First-principles data

| Compound | Symmetry | Functional | Volume [Å³ per atom] |
|---|---|---|---|
| trigonal Hf₃NbS₈ | No. 164 | DFT (LDA) | 19.8 |
| orthorhombic ordered ZnSe₀.₅Te₀.₅ | No. 25 | BEEF-vdW | 27.0 |